Calculated properties

Compound  Case  Functional  Remark  Result
am-Al₂O₃ with a surface OH concentration of 7.2 per nm²  surface Al atom (bonded to 4 O, and to O of the adsorbate; 1.8 Å below the adsorbate-free surface's top heavy atom) beside intact adsorbed Hf(OiPr)4, coverage 0.45 × 10¹⁴ cm⁻²  HSE06 ΔSCF on r2SCAN+rVV10 geometries  its lab check passed, but had no case like this; one small patch, and a learned potential made the glass; the surface is metastable, as it has a lower form  XPS chemical shift of Al 2p3/2 from the substrate component 0.32 eV
(0001) surface of AlN with three fluorine atoms for every four outermost aluminum atoms  surface Al atom (bonded to F and 3 N; 1.7 Å below the adsorbate-free surface's top heavy atom; one of 2 alike) beside reacted InMe3 (split into C2H6In (on Al and F) and CH3 (on Al)), coverage 1.00 × 10¹⁴ cm⁻²  r2SCAN ΔSCF on r2SCAN+rVV10 geometries  its lab check passed, but had no case like this; the slab has an unscreened polarization field; the slab's own field lowers the top's lines by roughly 0.55 eV against the substrate's; other products may be lower  XPS chemical shift of Al 2p3/2 from the substrate component -0.51 eV; initial-state term of ΔEB(Al 2p3/2) relative to the substrate line -0.94 eV